Computed values

According to RPBE on rescaled rev-vdW-DF2 geometries, Ni in place of one Mo atom 3.0 Å below the Mo(100) surface (remark: the same calculation in rev-vdW-DF2 missed its lab check on pure metals; reference state: run without spin, though it may be magnetic) has an E_segr from a like site at 4.6 Å depth to this site (negative if exothermic) of 0.00 eV. According to rev-vdW-DF2, substitutional B at the Ni site 1.4 Å below the Al-terminated NiAl(100) surface (optimized geometry has B off its nominal site) (remark: this method missed its lab check on pure metals) has an E_segr from a like site at 4.3 Å depth to this site (negative if exothermic) of -1.71 eV. According to PBEsol on rescaled r2SCAN geometries (VASP), Mg replacing Au at the coherent twin interface with (111) twin plane in Au [Fm-3m] (remark: not checked against measurements) has an E_seg at the site nearest the fault plane, negative for binding of -0.007 eV and an E_seg at the most stable site near the fault, negative for binding of -0.012 eV. At the PBEsol on rescaled r2SCAN geometries (VASP) level, B replacing In at the coherent twin interface with (111) twin plane in InP [F-43m] (ortho-twin, in the 0 charge state) (remark: not checked against measurements; a relaxation didn't converge) shows an E_seg at the site nearest the fault plane, negative for binding of 0.046 eV and an E_seg at the most stable site near the fault, negative for binding of -0.024 eV. At the HSE06 on r2SCAN geometries (VASP) level, N substituting for Se at the I2 intrinsic stacking fault on (0001) in CdSe [P63mc] (charge state -1) (remark: not checked against measurements; uncertain by about 0.01 eV from the potential step across the fault) shows a dopant segregation energy at the site closest to the fault plane, taken from the side of the polar fault with the lower dopant energy, negative values meaning segregation is favored of 0.034 eV and a dopant segregation energy at the most favorable site near the fault, taken from the side of the polar fault with the lower dopant energy, negative values meaning segregation is favored of 0.013 eV. At the DFT (r2SCAN) level, Pd on Pt's site at the top of the slip by 1/6[11-2] on (111) in Pt [Fm-3m] (remark: not checked against measurements) shows an E_seg at the site nearest the fault plane, negative for binding of -0.004 eV, an E_seg at the most stable site near the fault, negative for binding of -0.015 eV and a change in fault energy per 1% of sites, estimated for a dilute random solid solution of -1.4 mJ/m². According to rev-vdW-DF2, Al substituted for one N atom 2.1 Å below the TiN(100) surface (remark: this method missed its lab check on pure metals; metastable, as a structure with a displaced host atom lies over 1 eV lower; reference state: run without spin, though it may be magnetic) has an E_segr from a like site at 4.3 Å depth to this site (negative if exothermic) of -0.44 eV. According to HSE06 on r2SCAN geometries (VASP), Se_C at the (111) intrinsic stacking fault in C [Fd-3m] (charge state 0) (remark: not checked against measurements; a lower structure may be missing) has an E_seg at the site nearest the fault plane, negative for binding of -0.706 eV.